Rb3KZn2Ge2 (space group Pm), neutral H_i center, 32-site supercell
functional: DFT-HSE06
calculated widest gap near the Fermi level: 0.481 eV
largest spin moment on one atom: 0.027 μB

MgCu2SiSe4 (space group I-42m)
functional: DFT-r2SCAN
calculated widest gap near the Fermi level: 1.247 eV
calculated gap between filled and empty levels: 1.247 eV

Ge11Si (space group P1), neutral Ge_i center, 36-site supercell
functional: DFT-HSE06
calculated widest gap near the Fermi level: 0.652 eV
calculated gap between filled and empty levels: 0.000 eV

AgZn3InS5 (space group P1), Sb_S center (site 2 of 10), 1 out of 20
functional: DFT-HSE06
calculated widest gap near the Fermi level: 1.122 eV
calculated gap between filled and empty levels: 1.122 eV
net spin moment of the cell: 1 μB
largest spin moment on one atom: 0.278 μB

InGaSe2 (space group P3m1), neutral Se vacancy (site 4 of 4), 32-atom cell
functional: r2SCAN+D3(BJ)
calculated widest gap near the Fermi level: 0.623 eV
calculated gap between filled and empty levels: 0.623 eV

Cs3MnI5 (space group I4/mcm), Na_Cs center (10-fold site), 1 out of 12
functional: HISS
calculated widest gap near the Fermi level: 4.578 eV
calculated gap between filled and empty levels: 4.578 eV
net spin moment of the cell: 20 μB
largest spin moment on one atom: 4.664 μB

alpha-SrSiO3, Ba_Sr center (site 1 of 2), 1 out of 6
functional: GW (G0W0@r2SCAN)
calculated widest gap near the Fermi level: 7.180 eV
calculated gap between filled and empty levels: 7.180 eV

CoAl2S4 (space group I41/amd), Ge substituting for Al, 1 in 8
functional: HISS
remark: not the ground state; doubtful: the moment doesn't fit the electron count, so bands are partly filled on this k-mesh
calculated widest gap near the Fermi level: 1.014 eV
calculated gap between filled and empty levels: 0.000 eV
net spin moment of the cell: 11.5 μB
largest spin moment on one atom: 2.596 μB

InGaPAs (space group P2221)
functional: DFT-HSE06
calculated widest gap near the Fermi level: 1.160 eV
calculated gap between filled and empty levels: 1.160 eV

Ca4PdN2 (space group Cmcm)
functional: DD-r2SCANH
remark: doubtful
calculated widest gap near the Fermi level: 1.080 eV
calculated gap between filled and empty levels: 1.080 eV

WMo2Se3Te3, two-dimensional crystal
functional: sX-LDA
calculated widest gap near the Fermi level: 1.591 eV
calculated gap between filled and empty levels: 1.591 eV

Na2GeO3 (space group Cm), neutral V_Na center, 36-site supercell
functional: HSE12
calculated widest gap near the Fermi level: 4.387 eV
calculated gap between filled and empty levels: 0.511 eV
net spin moment of the cell: 1 μB
largest spin moment on one atom: 0.596 μB